DFT results

TaNi₇ (I4/mmm) by PBEsol -> density of states within about 0.2 eV of the Fermi level 1.227 states/eV per atom
Sr₂IrPtSi₂ (P4̄m2) by r²SCAN -> density of states within about 0.2 eV of the Fermi level 0.298 states/eV per atom